* InGaZnO4 in a low-density amorphous state at 5.24 g/cm³, O atom (bonded to 2 In and 1 Zn; 2.90 Å from the defect) at an O vacancy holding one H (charge -1; as H on metal; the missing O was bonded to 2 In and 2 Zn; nearest metals In at 1.7 Å, Zn at 1.8 Å, In at 2.1 Å, Zn at 2.3 Å and Ga at 3.4 Å): r2SCAN meta-GGA (remark: not checked against measurements; a learned potential made the glass; it may ionize in a larger cell; metals trap two of the electrons, and in HSE06 such forms are almost never as stable as charge +1; without the cell's charged background, about 0.2 eV higher per unit of positive charge; with the core hole its sign may differ) initial-state O 1s binding energy relative to the average for oxygen in the defect-free film -0.21 eV, initial-state O 1s core-level binding energy shift relative to the same atom in the defect-free structure -0.03 eV